Simulation summary

RPBE//r2SCAN+rVV10 run on rearranged OH-terminated amorphous InGaZnO₄ after adsorption of 3.4 HF/nm², removal of one surface atom as H2O(g), 1.16 nm² supercell (remark: not checked against measurements; a rebuilt layer, which a real surface needn't reach; an upper bound; one patch of a glass that a learned potential made) finished: lowest-energy removal cost among the sites examined, any ligands taken off the surface = 0.68 eV
r2SCAN + T-matrix and Boltzmann transport run on zinc-blende aluminium phosphide (F4̄3m, cubic), Sn substituting for Al (Sn_Al), net charge +1 per defect, number density 1 x 10^20/cm^3, scattering by free charge carriers excluded (remark: this method missed its lab check on dopants that give free carriers; the defect's scattering is probably a little low) finished: lattice thermal conductivity (LTC) at T = 200 K = 63.6 W/mK, lattice thermal conductivity (LTC) at T = 400 K = 37.2 W/mK, lattice thermal conductivity (LTC) at T = 600 K = 26.5 W/mK
r2SCAN+rVV10 run on substrate-free ZrO₂ film with a thickness of 5 cation layers, cut parallel to the (111) plane of the polar Pca21 crystal, polar axis along c, under -3% biaxial strain, 1 OH⁻ adsorbed on the positive surface and 1 H⁺ on the negative surface per 43 Å² cell (remark: not checked against measurements) finished: expansion (+) or contraction (−) of the 1–2 cation layer spacing relative to bulk (numbering starts at the face the polarization points toward) = 0.0 %, expansion (+) or contraction (−) of the 2–3 cation layer spacing relative to bulk (numbering starts at the face the polarization points toward) = -0.4 %, expansion (+) or contraction (−) of the 3–4 cation layer spacing relative to bulk (numbering starts at the face the polarization points toward) = 0.2 %, expansion (+) or contraction (−) of the 4–5 cation layer spacing relative to bulk (numbering starts at the face the polarization points toward) = -0.1 %
HSE06 on r2SCAN geometries run on In-Ga-Zn oxide (amorphous, 2:2:1 metal atomic ratio), O atom (bonded to 1 In and 2 Ga; 3.66 Å from the defect) at interstitial H (charge -1; as a hydroxyl; nearest metals Ga at 2.4 Å, Zn at 2.4 Å, Ga at 2.6 Å, In at 2.8 Å and Zn at 2.9 Å) (remark: such values missed their lab check; a learned potential made the glass; it may ionize in a larger cell; metals trap two of the electrons, and in HSE06 such forms are almost never as stable as charge +1) finished: C_Q(¹⁷O) = 4.54 MHz
r2SCAN molecular dynamics run on (101) surface of α-cristobalite (SiO₂) with 4.9 Cl nm⁻², recoil ejection of O from the surface, momentum imparted along the outward normal to O lying 1.87 Å below the uppermost atom and held to the surface by 2 O-Si bonds, 1.63 nm² surface cell at 0 K (remark: not checked against measurements; from the kinematics of one elastic head-on hit from behind, so not a sputtering threshold) finished: minimum He ion energy needed to transfer the threshold recoil energy = 17.2 eV, minimum Ne ion energy needed to transfer the threshold recoil energy = 11.1 eV, minimum Ar ion energy needed to transfer the threshold recoil energy = 13.4 eV, minimum Kr ion energy needed to transfer the threshold recoil energy = 20.4 eV, minimum Xe ion energy needed to transfer the threshold recoil energy = 28.4 eV, threshold electron energy for knock-on ejection = 74.6 keV
r2SCAN on r2SCAN+rVV10 geometries run on a free-standing (-111) film of 5 cation layers cut from monoclinic (P21/c) HfO2, with 4 HF taken up on each face per 44 Å² cell (remark: not checked against measurements; sensitive to the arrangement of H) finished: abs. face-to-face vacuum-level offset = 0.00 eV
transition-state theory on r2SCAN+rVV10 run on bare TiN(100) surface, reaction MoO2Cl2 → MoO2Cl* + Cl* at a full inhibitor layer of acetylacetone (enol) (bound by Hacac → C5H7O2* + ½ H2; 3.4 per nm²), in-plane cell area 1.78 nm², pressure of the gas 10 Pa (remark: not checked against measurements; with estimated vibrations) finished: log kb (base 10, backward reaction, s⁻¹) at 400 °C = 3.2
LDA + Kubo-Greenwood on PBEsol geometries run on MoSi2 (I4/mmm), randomly placed interstitial O atoms, 5.8 per 100 lattice sites, atoms at rest, averaged over directions (remark: not checked against measurements; the extrapolation to zero broadening is over 20% unsure; the cells have too few levels near the Fermi level for a sure extrapolation; the true value may be far higher, owing to localization; the host has few or slow carriers, so it may be off severalfold) finished: residual electrical resistivity = 425 uOhm cm, residual resistivity per unit defect concentration = 73 μΩ cm per % of sites
RPBE on rescaled r2SCAN geometries run on hexagonal ruthenium metal (Ru) (P6₃/mmc, hexagonal), Brᵢ migration (remark: not checked against measurements; the small cell strains the interstitial, raising its energy; the small cell strains the saddle, raising its energy) finished: migration energy for three-dimensional diffusion excluding zero-point energy = 0.91 eV, 3D diffusion barrier with r2SCAN zero-point correction = 0.88 eV
r²SCAN run on amorphous In-Ga-Zn oxide (In:Ga:Zn = 3:1:1), O atom (bonded to 4 In; 3.29 Å from the defect) at an O vacancy (charge 0; the missing O was bonded to 2 In and 1 Zn; nearest metals In at 1.3 Å, In at 2.2 Å, Zn at 2.8 Å, Ga at 3.2 Å and In at 3.5 Å) (remark: not checked against measurements; a learned potential made the glass; includes a lasting rearrangement of the glass; with the core hole its sign may differ) finished: initial-state O 1s core-level binding energy shift relative to the O average in the defect-free film = 0.13 eV, initial-state oxygen 1s core-electron binding energy minus that of the same atom without the defect = -0.01 eV
r2SCAN ΔSCF on r2SCAN+rVV10 geometries run on β-Si3N4(0001) with 6.0 F and 6.0 NH per nm², F atom (bonded to N of the surface) of reacted F2 (split into F (on N) and F (on Si)), adsorption density 0.67 nm⁻² (remark: its lab check passed, but had no case like this; other products may be lower; less sure, as electrons probably drifted into a level that the hole pulls down) finished: F 1s binding energy (referenced to the vacuum level of the adsorbate-free surface, calibrated to one measured line) = 690.77 eV
r2SCAN+rVV10 run on adsorbate-free Co (0001) facet, surface Co atom (bonded to H and 9 Co; level with the adsorbate-free surface's top heavy atom; one of 3 alike) beside reacted HCl (split into Cl (on Co) and H (on Co)), adsorption density 1.19 nm⁻² (remark: other products may be lower) finished: d(Co–H) = 1.73 Å, minimum Co–Co bond length = 2.41 Å, length of the longest cobalt–cobalt bond = 2.49 Å
HISS run on interstitial H in amorphous In-Ga-Zn oxide (In:Ga:Zn = 1:4:1), mean over samples (remark: a learned potential made the glass; the activation energy is too high, to judge by measurements) finished: activation energy for long-range migration out of the deepest trap site, charge +1 = 1.59 eV
PBEsol on HSE06 geometries run on diamond cubic Si (Fd-3m), Zn on Si's site next to interstitial Fe, charge -1, spin 3/2, about C3v symmetry, nucleus: Si with 4 Si at 2.34 to 2.37 Å, 4.44 Å from the atom with the most spin, mean of 6 alike (remark: the isotropic part lacks core polarization) finished: Fermi-contact hyperfine coupling a for silicon-29 = -2.60 MHz, axial component b of the ²⁹Si hyperfine tensor (A∥ = a + 2b) = -0.57 MHz
r²SCAN run on cubic carbon (C) (Fd3̄m, cubic), under uniaxial tension along [111], all other stress components relaxed (remark: not checked against measurements) finished: nominal tensile strain at the stress maximum = 12.5 %
r²SCAN run on Σ51 (117)[1-10] symmetric tilt grain boundary in fcc Rh finished: nearest-neighbor Rh-Rh distance (shortest) = 2.49 Å
scalar-relativistic r2SCAN run on an isolated pair of neutral Ta and Au atoms, lowest electronic state found finished: energy spacing of the two most stable electronic configurations identified at an interatomic distance of 1.6 Å = 0.17 eV, energy spacing of the two most stable electronic configurations identified at an interatomic distance of 1.8 Å = 0.08 eV, energy spacing of the two most stable electronic configurations identified at an interatomic distance of 2 Å = 0.16 eV, energy spacing of the two most stable electronic configurations identified at an interatomic distance of 2.2 Å = 0.07 eV
RPBE//rev-vdW-DF2 run on loss of one O atom from adsorbed MoOCl₃ to the surface, forming MoCl₃* and O*, on Si-terminated Mo₃Si(110) (remark: the barrier may be too low, as DFT didn't follow the whole path) finished: forward barrier Ea,fwd, referenced to the adsorbed reactant = 0.40 eV, ETS − E(gas-phase reactant) = -0.79 eV
transition-state theory on r2SCAN+rVV10 run on disordered RuO2 layer on Ru(0001), with 3.8 OH per nm² (a model of ruthenium's native oxide), reaction Hf(NMe2)4 → C8H23HfN4* + H* (by C-H scission; Hf(NMe2)4 = tetrakis(dimethylamido)hafnium) at a full inhibitor layer of (dimethylamino)trimethylsilane (bound by SiMe3(NMe2) + H* → SiC3H9* + C2H7N; 2.5 per nm²), 1.57 nm² cell, gas at 10 Pa (remark: not checked against measurements; one patch of a glass that a learned potential made; with estimated vibrations) finished: log10 of the pre-exponential factor for the reaction from the adsorbed state in s⁻¹ at 250 °C = 10.0, log10 of the first-order rate constant for reaction of the adsorbed species, in s⁻¹, at 250 °C = -1.1
LAK on r2SCAN geometries run on amorphous In-Ga-Zn oxide (In:Ga:Zn = 10:1:1), In atom (bonded to 5 O; 3.22 Å from the defect) at an O vacancy holding one H (charge +1; as H on metal; the missing O was bonded to 4 In; nearest metals In at 2.2 Å, In at 2.2 Å, In at 2.3 Å, In at 2.3 Å and In at 3.4 Å) (remark: such values missed their lab check, which had only other elements; a learned potential made the glass) finished: ¹¹⁵In C_Q = 191 MHz
r²SCAN run on the asymmetric 32° grain boundary (-3 -2 3)/(-1 -3 8) in θ-CuAl2 finished: radius of the largest empty sphere, measured to the nearest nucleus = 2.12 Å
optB88-vdW//rev-vdW-DF2 run on surface dissociation step SiF₂N(CH₃)₂* + * → SiFN(CH₃)₂* + F* on Co/Si-terminated CoSi(100) (remark: not checked against measurements) finished: surface reaction energy ΔE, each adsorbate in its own cell = 0.93 eV
HSE06 on r2SCAN geometries run on In-Ga-Zn oxide (amorphous, 4:2:3 metal atomic ratio), O atom (bonded to 2 In and 1 Zn; to 2 In and 2 Zn without the defect; 2.75 Å from the defect) at an O vacancy holding one H (charge +1; as H on metal; the missing O was bonded to 3 In; nearest metals In at 2.0 Å, In at 2.5 Å, Zn at 2.8 Å, In at 2.9 Å and In at 3.3 Å) (remark: such values missed their lab check; a learned potential made the glass) finished: C_Q(¹⁷O) = 4.13 MHz
RPBE ΔSCF on r2SCAN+rVV10 geometries run on (110) surface of molybdenum with a 2×1 superstructure of oxygen in threefold hollows at half-monolayer coverage, surface O atom (bonded to 3 Mo, and to Ta of the adsorbate; 0.4 Å above the adsorbate-free surface's top heavy atom; one of 2 alike) beside reacted Ta(NMe2)5 (split into C8H24N4Ta (on Mo and O) and C2H6N (on Mo)), adsorption density 0.89 nm⁻² (remark: its lab check passed, but had no case like this; other products may be lower) finished: Fermi-referenced O 1s XPS binding energy calibrated to a single measured peak = 530.71 eV
GGA-PBEsol run on tetragonal PPt₅Tl (P4/mmm, tetragonal), r2SCAN-relaxed structure finished: ρ₀λ product along a (constant mean free path approximation) = 30.1 ×10⁻¹⁶ Ω m², product of bulk resistivity and electron mean free path for current along c, with constant mean free path = 20.3 ×10⁻¹⁶ Ω m², ρ0λ from the directionally averaged conductivity in the constant-mean-free-path approximation = 25.9 ×10⁻¹⁶ Ω m²
rev-vdW-DF2 run on loss of one F atom from adsorbed AlF₂I to the surface, forming AlFI* and F*, on Al-terminated Al₃Ti(110) finished: r(Al···F) of the scissile bond in the transition structure = 3.05 Å, rigid-slab imaginary frequency at the first-order saddle point, given as a positive number = 120 1/cm, net charge on the adsorbate at the saddle point (Bader partitioning) = -1.62 e, ZPE(TS) − ZPE(reactant state) = -0.02 eV
r2SCAN+rVV10 + spin-orbit coupling run on Mg on Sn's site in free-standing monolayer 1T-SnSe2 (remark: one charge is never the lowest in HSE06 (negative U); such values missed their lab check) finished: (+2/+1) level relative to the valence band maximum = -0.19 eV, (+2/+1) level's depth below the conduction band minimum = 1.26 eV, absolute (+2/+1) transition level (vacuum level = 0) = -6.48 eV, (+1/0) level relative to the valence band maximum = -0.15 eV, (+1/0) level's depth below the conduction band minimum = 1.22 eV, absolute (+1/0) transition level (vacuum level = 0) = -6.44 eV
RPBE run on near-interfacial V_O in an amorphous SiO₂/InGaZnO₄ bilayer, both layers amorphous, 5.9 Å into the amorphous SiO2 from interface 2, total charge 0, reaction: Si-Si + a free H atom → Si• + H-Si, or a bridge of H (remark: one path at one site in one model; not checked against measurements) finished: energy of the transition state relative to the neutral site alone and a free H atom = 0.21 eV
r2SCAN+rVV10 run on bare Ir(111), surface Ir atom (bonded to 9 Ir, and to O of the adsorbate; level with the adsorbate-free surface's top heavy atom) beside intact adsorbed H2O, coverage 0.98 per nm² finished: minimum Ir–Ir bond length = 2.69 Å, length of the longest iridium–iridium bond = 2.74 Å, r(Ir_surf–O_ads) = 2.26 Å
r2SCAN+rVV10 run on C11b MoSi2(110) / one sheet of h-BN / C11b MoSi2(110) junction, listed from the bottom up, matched at 1:3:1 surface cells, strained by up to 2.2%, close-packed rows parallel, taking the sheet's zigzag rows (remark: an idealized interface) finished: interlayer spacing (between the h-BN and the upper MoSi2) = 2.74 Å, shortest B-Si distance (between the h-BN and the upper MoSi2) = 3.08 Å, shortest B-Mo distance (between the h-BN and the upper MoSi2) = 3.08 Å, shortest N-Si distance (between the h-BN and the upper MoSi2) = 2.74 Å, shortest N-Mo distance (between the h-BN and the upper MoSi2) = 2.59 Å
r2SCAN+rVV10 run on a-TiO₂ with an OH site density of 4.1 sites/nm², Mo(CO)6 adsorbed, surface cell area 1.46 nm² (remark: one patch of a glass that a learned potential made) finished: shortest O–Ti distance between the molecule and the surface (O in the molecule, Ti in the surface) = 3.14 Å, net Bader charge of the adsorbed molecule = -0.02 e
HSE run on V_O in an W(110)/a-Al₂O₃/W(110) stack with 6.2 extra O atoms per nm², amorphous Al₂O₃ region, 3.8 Å away from the last atomic plane of the electrode at interface 1, bonded to 3×Al, 8.8×10¹³ cm⁻² (remark: one site in one model; only metastable here; unstable Bader basins) finished: ΔN_Bader of the electrode due to the defect (positive for electrons gained) = 0.81